trigonal Sn2Ti6N in P-3m1, (10-11) surface plane, terminated by 2 Ti, with TiSn beneath
functional: r²SCAN
workfunction: 3.60 eV

orthorhombic MoNbTa2B4 in Amm2, (102) surface plane, Ta-terminated, with 2 B and Nb beneath
functional: r²SCAN
workfunction: 4.48 eV

cubic Sn3Yb in Pm-3m, (110) surface plane, terminated by 2 Sn, with YbSn beneath
functional: r²SCAN
workfunction: 4.15 eV

Ce12Re5C15 in P-62m, (0001) surface, ending in Ce6Re2C6 over Ce6Re3C9
functional: r²SCAN
workfunction: 3.01 eV

YNi4In in F-43m, (100) surface, ending in Y over 2 Ni
functional: r²SCAN
workfunction: 2.80 eV

Hf3Ga2Sb in Pbcm, (110) surface, ending in Sb over Hf
functional: r²SCAN
workfunction: 4.13 eV

monoclinic GaInAu2 in P21/m, (001) surface plane, terminated by half a plane of Ga, with In beneath
functional: r²SCAN
workfunction: 4.28 eV

hexagonal NbSnS2 in P63/mmc, (10-10) surface plane, Nb-terminated, with Sn2S4 beneath
functional: r²SCAN
workfunction: 4.07 eV

cubic ZnZr in Pm-3m, (111) surface plane, Zn-terminated, with Zr beneath
functional: r²SCAN
workfunction: 4.43 eV

monoclinic Al3Sc4Y2C3 in C2/c, (20-1) surface plane, Sc-terminated, with C and Y beneath
functional: r²SCAN
workfunction: 3.06 eV

sudburyite (PdSb) in P63/mmc, (0001) surface, ending in Sb over Pd
functional: r²SCAN
workfunction: 4.74 eV

tetragonal SnGa2Te in I-42d, (110) surface plane, terminated by half a plane of SnGa2Te, with SnGa2Te and SnGa2Te beneath
functional: r2SCAN+rVV10
workfunction: 4.71 eV

eta-Ni3Ti, (0001) surface plane, Ni3Ti-terminated, with Ni3Ti beneath
functional: r²SCAN
workfunction: 4.89 eV

cubic CdYb in Pm-3m, (100) surface plane, Yb-terminated, with Cd beneath
functional: r²SCAN
workfunction: 3.03 eV

YZr3Ir2 in Pmc21, (001) surface, ending in Y over Zr
functional: r²SCAN
workfunction: 2.91 eV

inverse perovskite Ba3PbO in Pm-3m, (110) surface, ending in half a plane of Ba over BaPbO
functional: r2SCAN+rVV10
workfunction: 1.84 eV